Computed values

| Formula | Symmetry | System | Method | Remark | Result |
|---|---|---|---|---|---|
| hafnium zirconium titanium nitride (HfZrTiN3) | P3m1 | (0001) biaxial strain, ε = +1.5% | PBE | - | density of states within about 0.2 eV of the Fermi level 0.352 states/eV per atom |
| Zr2CN | P4/mmm | - | vdW-DF-cx | - | lowest optical phonon at the zone centre (negative if imaginary) 218.6 cm⁻¹ |
| MgCo4O5 | I-4m2 | - | rigid-ion Morse (force field) | - | shear modulus (Hill average) 32.29 GPa; Young's modulus (Hill average) 88.84 GPa; elastic constant C11 183.7 GPa; elastic constant C12 62.45 GPa; elastic constant C13 110.9 GPa; elastic constant C33 134.9 GPa |
| Na2MgGeO4 | C2/m | (001) biaxial strain, ε = -1.5% | PBEsol | - | longest distance from Ge to its first shell of neighbours 1.976 Å; strain normal to the (001) plane 0.662 % |
| potassium sodium copper antimonide (KNa4CuSb2) | R-3m | - | PBEsol+SOC | - | calculated smallest direct gap 0.852 eV |
| Al3InN4 | P-43m | - | PBE+D4 | - | calculated smallest direct gap 2.513 eV |
| Cd4Mn2S3Se3 | P3m1 | keeping the Cd4Zn2S3Se3 lattice | PBEsol0 | - | largest spin moment on one atom 4.497 μB |
| Ag4SrSe2I2 | P4/mmm | - | PBEsol | - | volume 29 Å³ per atom |
| Cd2SSe | R3m | - | LDA | - | lowest optical phonon at the zone centre (negative if imaginary) 35.48 cm⁻¹ |
| MnCd3SeTe3 | Amm2 | pressurized to 4 GPa | vdW-DF-cx | - | largest spin moment on one atom 4.348 μB |
| Ga2AlP2As | I-4m2 | - | PBE | - | hole mass (harmonic mean over directions) 0.199 m_e |
| LiMgBO3 | C2/c | - | r2SCAN+rVV10 | doubtful | hole mass (harmonic mean over directions) 2.126 m_e |
| Pb2SnS2Se | Imm2 | (001) biaxial strain, ε = +1.5% | PBEsol | - | longest distance from S to its first shell of neighbours 3.008 Å; strain normal to the (001) plane -1.121 % |
| hafnium zirconium chloride (HfZrCl8) | P2 | (001) biaxial strain, ε = -0.75% | LDA | doubtful | electron effective mass 5.80 electron masses |
| K2PbClF6 | Fm-3m | - | r²SCAN | - | density of states within about 0.2 eV of the Fermi level 0.863 states/eV per atom |
| Ge3Si | R3m | (11-20) biaxial strain, ε = +1.2% | HSEsol | doubtful: the step to a band edge, which was taken from another method's bands, may not hold here | calculated smallest direct gap 0.855 eV |